r2SCAN+rVV10 gives BeGeAs2 (Pna21, no. 33) a bulk modulus of 78 GPa.

r2SCAN meta-GGA predicts that Os5Ta2GeB2 (P4/mbm, no. 127) has a bulk modulus of 333 GPa.

r2SCAN meta-GGA gives CoNiSi2 (P21) a bulk modulus of 230 GPa.

DFT (PBEsol) predicts that Cu4NaO5 (I4/m, no. 87) has a bulk modulus of 131 GPa.

r2SCAN meta-GGA gives Th2CoGe2 (C2/m) a bulk modulus of 96 GPa.

r2SCAN meta-GGA predicts that YLa3S6 (C2/m, no. 12) has a bulk modulus of 41 GPa.

r2SCAN meta-GGA predicts that Pb2ZrO6 (Pbcn) has a bulk modulus of 141 GPa.

r2SCAN meta-GGA predicts that NiSiTe (R-3m) has a bulk modulus of 46 GPa.

r2SCAN meta-GGA gives BiAlAsO6B (P21, no. 4) a bulk modulus of 23 GPa.

r2SCAN meta-GGA gives KGa2W6N9 (P-6) a bulk modulus of 162 GPa.

r2SCAN meta-GGA predicts that RbNi15N3 (Cmmm) has a bulk modulus of 77 GPa.

r2SCAN meta-GGA predicts that dimanganese boride (P4/nmm, no. 129) has a bulk modulus of 105 GPa.